Calculated properties

Crystal & Symmetry & System & Method & Remark & Substitutional energy [eV] \\
\hline
TiW2CN2 & No. 187 & manganese incorporated on the tungsten sublattice, substitution level 1/8 & r2SCAN+rVV10 & doubtful & 1.73 \\
ZrTaTe4 & P-3m1 & Nb substituting for Ta, 1 in 4 & PBE & doubtful: it includes the strain energy of another functional's geometry & -0.33 \\
ordered Mg0.5Zn0.5O & No. 38 & boron incorporated on the zinc sublattice (site 3 of 3), substitution level 1/6 & PBEsol & - & 1.50 \\
ordered W0.5Mo0.5Se2 & - & phosphorus incorporated on the selenium sublattice (next to 2 Mo and 1 W) in a sheet, substitution level 1/24 & r²SCAN & doubtful: it includes the strain energy of another functional's geometry & 1.56 \\
CdI2-type MgBr2 & - & tellurium incorporated on the bromine sublattice, -0.5% (0001) epitaxial strain, dopant fraction 1/18 & PBE+D3(BJ) & - & 3.33 \\
In2Al2As3Sb & No. 160 & silicon incorporated on the antimony sublattice, substitution level 1/4 & PBEsol & - & 0.39 \\
HfZrGe2S2 & P4mm & P substituting for S (next to 4 Hf and 1 Zr), 1 in 8 & PET-OMat-S (machine-learned potential) & - & 0.79 \\
Sr2ZrTiO6 & No. 87 & calcium incorporated on the strontium sublattice, substitution level 1/6 & AM05 & doubtful: it includes the strain energy of another functional's geometry & 0.36 \\
orthorhombic MgSiN2 & - & silver incorporated on the magnesium sublattice, substitution level 1/8 & PET-OMat-S+D3(BJ) (machine-learned potential) & - & 4.56 \\
SrGaAl2As & P3m1 & Si substituting for Ga, 1 in 6 & r²SCAN & - & -0.18 \\
Mg3ZnO4 & P2/m & Cu substituting for Zn, 1 in 4 & SevenNet-0 (machine-learned potential) & - & 1.84 \\
CuAu-ordered Ga0.5Al0.5N & - & oxygen incorporated on the nitrogen sublattice, substitution level 1/16 & PBE & - & -0.75 \\